r²SCAN+rVV10 gives TiTeH2 (R-3m) a mass density of 5.694 g/cc, a ⟨d$_{NN}$⟩ of 2.151 Å, a cell parameter a of 3.382 Å, a lattice parameter c of 31.36 Å and an avg. NN distance at the Ti site (7 neighbors) of 2.025 Å.